Simulation summary

hydroxylated m-HfO2(-111) slab with 2.3 singly coordinated and 2.3 bridge-bonded OH groups per nm² of surface, surface Hf atom (bonded to 6 O, and to O of the adsorbate; 1.9 Å below the adsorbate-free surface's top heavy atom) beside the adsorbed product of the step O-Hf(NEt2)3* + H2O → O-Hf(NEt2)2(OH)* + HNEt2 (earlier: Hf(NEt2)4 binds at O-H and loses NEt2 as HNEt2), θ = 0.76 nm⁻²; PBEsol ΔSCF on r2SCAN+rVV10 geometries (remark: its lab check passed, but had no case like this; its calibration, in a metal, may not carry over; the product may have lower forms; less sure for a transition metal in a compound); BE(Hf 4f7/2) relative to E_vac of the surface prior to adsorption (single-line experimental calibration) 20.93 eV
α-cristobalite SiO2(101) with 4.9 Q³ silanols/nm², Hf atom (in C7H12HfN; bonded to H, N and 5 C, and to O of the surface) of the adsorbed product of the step O-Hf(C5H5)(NMe2)2* + H2 → O-HfH(C5H5)(NMe2)* + HNMe2 (earlier: HfCp(NMe2)3 binds at O-H and loses NMe2 as HNMe2), θ = 0.61 nm⁻²; HSE06 ΔSCF on r2SCAN+rVV10 geometries (remark: its lab check passed, but had no case like this; its calibration, in a metal, may not carry over; the product may have lower forms; less sure for a transition metal in a compound); BE(Hf 4f7/2) relative to E_vac of the surface prior to adsorption (single-line experimental calibration) 21.47 eV
β-Si3N4(0001) with 6.0 OH and 6.0 NH per nm², Hf atom (in C6H18HfN3; bonded to 3 N, and to O of the surface) of the adsorbed product of the step O-H* + Hf(NMe2)4 → O-Hf(NMe2)3* + HNMe2, coverage 0.67 per nm²; r2SCAN ΔSCF on r2SCAN+rVV10 geometries (remark: its lab check passed, but had no case like this; the surface is metastable, as it has a lower form; its calibration, in a metal, may not carry over; the product may have lower forms; less sure for a transition metal in a compound); BE(Hf 4f7/2) relative to E_vac of the surface prior to adsorption (single-line experimental calibration) 20.80 eV
hydroxylated α-Al2O3(0001), with 15.3 bridging OH per nm², Hf atom (in HfI3; bonded to 3 I, and to 3 O of the surface) of the adsorbed product of the step O-H* + HfI4 → O-HfI3* + HI, coverage 0.73 per nm²; r2SCAN ΔSCF on r2SCAN+rVV10 geometries (remark: its lab check passed, but had no case like this; its calibration, in a metal, may not carry over; the product may have lower forms; less sure for a transition metal in a compound); BE(Hf 4f7/2) relative to E_vac of the surface prior to adsorption (single-line experimental calibration) 20.85 eV
H-terminated Ge(100)-(2×1) (one H per dimer atom), Hf atom (in C9H24HfN3; bonded to 3 N, and to Ge of the surface) of the adsorbed product of the step Ge-H* + Hf(NEtMe)4 → Ge-Hf(NEtMe)3* + HNEtMe, θ = 0.78 nm⁻²; PBEsol ΔSCF on r2SCAN+rVV10 geometries (remark: its lab check passed, but had no case like this; its calibration, in a metal, may not carry over; the product may have lower forms; less sure for a transition metal in a compound); BE(Hf 4f7/2) relative to E_vac of the surface prior to adsorption (single-line experimental calibration) 19.70 eV
clean Si-Co-Si trilayer-terminated CoSi2(111), Hf atom (bonded to 4 N, and to 3 Co of the surface) of intact adsorbed Hf(NEtMe)4, θ = 0.91 nm⁻²; r2SCAN ΔSCF on r2SCAN+rVV10 geometries (remark: its lab check passed, but had no case like this; its calibration, in a metal, may not carry over; less sure for a transition metal in a compound); Hf 4f7/2 BE (vs. EF, one-point calibration to experiment) 15.86 eV
Si(100)-(2×1), with one OH and one H on each dimer, and every OH on the same side of the row, Hf atom (bonded to 4 F, and to 2 O of the surface) of intact adsorbed HfF4, coverage 0.85 per nm²; r2SCAN ΔSCF on r2SCAN+rVV10 geometries (remark: its lab check passed, but had no case like this; its calibration, in a metal, may not carry over; less sure, as electrons probably drifted into a level that the hole pulls down; less sure for a transition metal in a compound); BE(Hf 4f7/2) relative to E_vac of the surface prior to adsorption (single-line experimental calibration) 21.87 eV